Calculated properties

Formula	Space group	Case	Theory	Remark	Result
In3AlO6	R-3	O vacancy, site 18f at 0.02 0.2 0.4	r2SCAN with HSE06 band edges	-	N_unpaired (q = +2) 0.00; N_unpaired (q = +1) 1; N_unpaired (q = 0) 0.00
BaO2	C2/c	S on O's site	r2SCAN with HSE06 band edges	further charges may be stable	N_unpaired (q = +1) 1; N_unpaired (q = 0) 0.00
Rb2TbScTe4	P2/m	Mg on Sc's site	r2SCAN+rVV10 with HSE06 band edges	further charges may be stable	N_unpaired (q = 0) 1; N_unpaired (q = -1) 0.00
alpha-antimony(III) telluride	-	tungsten interstitial defect	r2SCAN+rVV10 with HSE06 band edges	further charges may be stable	N_unpaired (q = +2) 2
antiperovskite Sr₃SnO	-	manganese replacing strontium	r2SCAN+rVV10 with HSE06 band edges	-	N_unpaired (q = 0) 5
trigonal cesium scandium molybdate	P3̄m1, trigonal	barium replacing cesium	r2SCAN with HSE06 band edges	further charges may be stable	N_unpaired (q = +1) 0.00; N_unpaired (q = 0) 1
orthorhombic Ga₅As₃S₃	Pmm2, orthorhombic	arsenic on the sulfur site, Wyckoff position 2h (0.5, 0.34, 0.27)	r2SCAN with HSE06 band edges	further charges may be stable	N_unpaired (q = 0) 1; N_unpaired (q = -1) 0.00
rhombohedral CaSnF₆	R3̄, rhombohedral	oxygen replacing fluorine	r2SCAN with HSE06 band edges	-	N_unpaired (q = +2) 1; N_unpaired (q = +1) 2; N_unpaired (q = 0) 1; N_unpaired (q = -1) 0.00
rhombohedral SrAl₂Sb₂O₇	R32, rhombohedral	tellurium replacing antimony	r2SCAN with HSE06 band edges	-	N_unpaired (q = +1) 0.00; N_unpaired (q = 0) 1; N_unpaired (q = -1) 0.00; N_unpaired (q = -2) 1; N_unpaired (q = -3) 0.00
triclinic Ga₂₇As₂₆N	P1, triclinic	arsenic on the gallium site, site 1a: 0.26 0.52 0.93	r2SCAN with HSE06 band edges	further charges may be stable	N_unpaired (q = +2) 0.00; N_unpaired (q = +1) 1; N_unpaired (q = 0) 0.00
monoclinic ordered Mg₀.₅Cd₀.₅Te	Cm, monoclinic	cadmium on the tellurium site, site 2a: 0.81 0 0.93	r2SCAN+rVV10 with HSE06 band edges	further charges may be stable	N_unpaired (q = +2) 0.00; N_unpaired (q = 0) 0.00; N_unpaired (q = -1) 1
Dion–Jacobson layered perovskite CsBa₂Ta₃O₁₀	-	tungsten replacing tantalum, Wyckoff position 2h (0.5, 0.5, 0.21)	r2SCAN with HSE06 band edges	further charges may be stable	N_unpaired (q = +1) 0.00; N_unpaired (q = 0) 1
Ruddlesden-Popper Ba₂ZrS₄	-	vanadium replacing zirconium	r2SCAN+rVV10 with HSE06 band edges	The perfect crystal gains by a distortion that a defect or a carrier set off in another calculation, so it is probably unstable at 0 K, and these numbers are for the undistorted form	N_unpaired (q = +1) 0.00; N_unpaired (q = 0) 1; N_unpaired (q = -1) 2
monoclinic aluminum tantalate	C2/m, monoclinic	silicon replacing aluminum	r2SCAN with HSE06 band edges	further charges may be stable	N_unpaired (q = +1) 0.00; N_unpaired (q = 0) 1
TiGeO4	Cmmm	Ge on Ti's site	r2SCAN with HSE06 band edges	-	N_unpaired (q = +1) 1; N_unpaired (q = 0) 0.00
monoclinic PTO	C2/c, monoclinic	nitrogen replacing oxygen, crystallographic site 8f, atomic coordinates (0.1, 0.44, 0.92)	r2SCAN with HSE06 band edges	-	N_unpaired (q = +3) 0.00; N_unpaired (q = +2) 1; N_unpaired (q = +1) 0.00; N_unpaired (q = -1) 0.00